{"formula": "V6GaN", "sg": "R-3, no. 148", "xc": "DFT-HSE06", "theoretical energy gap [eV]": 0.00}
{"formula": "KV2S2O", "sg": "P4/mmm", "case": "-0.8% biaxial strain in the (001) plane", "xc": "DFT-PBEsol", "unit-cell parameter a [Å]": 3.835, "length of lattice vector c [Å]": 6.925, "density ρ [g/cm3]": 3.604, "mean nearest-neighbour (NN) spacing [Å]": 2.337, "distance from potassium to the closest atom in its first coordination shell [Å]": 3.304, "maximum first-shell bond length around potassium [Å]": 3.958}
{"formula": "Sr2CaGa2P4", "sg": "P1, no. 1", "xc": "DFT-r2SCAN", "theoretical smallest direct gap [eV]": 1.489}
{"formula": "Li2HgGeS2Se2", "sg": "Fmm2", "case": "on the lattice of Li2HgSiS2Se2", "xc": "DFT-PBEsol", "theoretical energy gap [eV]": 1.18}
{"formula": "Rb4CuAu3O8", "sg": "Cm, no. 8", "xc": "DFT-r2SCAN", "cell volume per atom [Å^3/atom]": 21.2}
{"formula": "LuCr2AlO6", "sg": "R3, no. 146", "case": "at the lattice parameters of ScCr2AlO6", "xc": "DFT-r2SCAN", "compression modulus [GPa]": 252}
{"formula": "Cs2NbI6", "sg": "Fm-3m, no. 225", "case": "biaxial ε∥ = -1.2%, (110) plane", "xc": "PBEsol+DMFT", "theoretical energy gap [eV]": 0.00}
{"formula": "WPtNi2Al4", "sg": "R3m, no. 160", "case": "+1.5% uniaxial strain parallel to [11-20]", "xc": "DFT (LDA)", "density of states N(E) averaged over approximately EF ± 0.2 eV [states/eV per atom]": 0.561}
{"formula": "OsIn2", "sg": "Fddd, no. 70", "xc": "DFT-HSE06", "theoretical smallest direct gap [eV]": 1.254}
{"formula": "Mn2Ga3", "sg": "P-3m1, no. 164", "xc": "DFT (LDA)", "density of states N(E) averaged over approximately EF ± 0.2 eV [states/eV per atom]": 0.575, "spin polarization P close to the Fermi level [%]": 29.19, "maximum local spin moment [μB]": 1.374, "E_MCA (positive: easy axis, negative: easy plane) [meV per atom]": 0.014, "uniaxial magnetocrystalline anisotropy constant Ku (positive for easy axis) [MJ/m³]": 0.157, "local orbital moment on the most magnetic species [μB]": 0.030}
{"formula": "Ag2HgGeSeTe3", "sg": "Ama2", "xc": "PET-OMat-S (machine-learned potential)", "transverse wave speed cT in a polycrystalline solid [km s⁻¹]": 1.440, "Debye temperature ΘD from the average sound velocity [K]": 152.0}
{"formula": "K2TaNbO6", "sg": "Cm, no. 8", "xc": "DFT-PBEsol", "remark": "without LO-TO splitting", "ω_max(Γ) [cm⁻¹]": 824}
{"formula": "Y4Au3Zn", "sg": "P4/mmm", "case": "-2% biaxial strain in the (001) plane", "xc": "DFT-r2SCAN", "theoretical energy gap [eV]": 0.00}
{"formula": "KTlCdZrS4", "sg": "I222, no. 23", "xc": "SCAN", "remark": "doubtful: it includes the strain energy of another functional's geometry", "ΔHf [eV per atom]": -1.19}
{"formula": "Sc2SbSe", "sg": "R-3m, no. 166", "case": "biaxial ε∥ = -3.6%, (11-20) plane", "xc": "MACE-MPA-0 (machine-learned potential)", "cell volume per atom [Å^3/atom]": 21.9}
{"formula": "Rb2LiAuH6", "sg": "I4/mmm, no. 139", "xc": "MACE-MPA-0 (machine-learned potential)", "C44 [GPa]": 11.33, "Poisson's ratio (Voigt–Reuss–Hill average)": 0.213, "speed of sound (longitudinal, polycrystalline) [km s⁻¹]": 2.773, "transverse wave speed cT in a polycrystalline solid [km s⁻¹]": 1.674, "Debye temperature ΘD from the average sound velocity [K]": 216.8}
{"formula": "SO2Cl2", "sg": "Fdd2, no. 43", "xc": "ωB97X", "theoretical smallest direct gap [eV]": 11.19}
{"formula": "Hg3Zn2Te5", "sg": "R3m, no. 160", "xc": "DFT (LDA)", "theoretical energy gap [eV]": 0.00}
{"formula": "Zr5In2N3", "sg": "R-3m, no. 166", "xc": "DFT-r2SCAN", "density of states N(E) averaged over approximately EF ± 0.2 eV [states/eV per atom]": 0.417}
{"formula": "Cs2NaNF6", "sg": "Fm-3m, no. 225", "xc": "DFT-HSE06", "electron effective mass [m₀]": 1.42}
{"formula": "MnPdNiGa", "sg": "I-4m2, no. 119", "case": "biaxial ε∥ = +1%, (001) plane", "xc": "DFT-PBEsol", "net spin moment [Bohr magnetons per atom]": 1.01}
{"formula": "Zr2Rh4NiPd", "sg": "Cmmm, no. 65", "xc": "PET-OMat-S (machine-learned potential)", "compression modulus [GPa]": 196}
{"formula": "Li3MoO3Br3", "sg": "R3", "xc": "DFT-HSE06", "theoretical smallest direct gap [eV]": 3.245}
{"formula": "Ag2In4BiSbSe4", "sg": "C222, no. 21", "xc": "DFT-PBEsol", "minimum optical phonon frequency ω_min at the Γ point (imaginary modes negative) [cm⁻¹]": 20.82}
{"formula": "MnFe3B4", "sg": "Pmm2, no. 25", "xc": "DFT-PBEsol", "net spin moment [Bohr magnetons per atom]": 0.65}
{"formula": "Fe4Co3PdB4", "sg": "Amm2", "xc": "DFT-PBEsol", "net spin moment [Bohr magnetons per atom]": 0.82}
{"formula": "Pt6Cu8SnPb", "sg": "P-1, no. 2", "case": "-1.5% (001) biaxial strain, out-of-plane dimension fixed", "xc": "DFT-r2SCAN", "density of states N(E) averaged over approximately EF ± 0.4 eV [states/eV per atom]": 0.314, "elastic strain energy [meV per atom]": 8.044, "average of the two in-plane principal stresses (tension taken as positive) [GPa]": -6.251}
{"formula": "Mn7NiN2", "sg": "P4/mmm, no. 123", "case": "at the lattice parameters of Mn7PdN2", "xc": "PBEsol+DMFT", "largest screened d-shell local moment in the paramagnetic phase [μB]": 3.176, "largest instantaneous d-electron local moment [μB]": 3.422}
{"formula": "Mg2Zn4S5Te", "sg": "P3, no. 143", "xc": "GLLB-SC", "theoretical energy gap [eV]": 3.81}
{"formula": "Cd2TeCl2", "sg": "P-3m1, no. 164", "xc": "rev-vdW-DF2", "compression modulus [GPa]": 29}
{"formula": "Ta2Ir", "sg": "I4/mmm, no. 139", "case": "-1% uniaxial strain parallel to [001]", "xc": "MS2", "cell volume per atom [Å^3/atom]": 16.4}
{"formula": "high tridymite (SiO2)", "case": "+1.5% [11-20]/[0001] shear strain", "experiment": "unstrained SiO2 (tridymite, P63/mmc): refractive index 1.47 (mean index, high-temperature form); unstrained SiO2 (α-quartz, P3121): exciton binding energy 0.6 eV (single crystal, approximate, absorption edge minus first exciton peak)", "xc": "HSE06+BSE", "lowest direct exciton binding energy [eV]": 1.379, "n at 589 nm including e–h interaction": 1.496}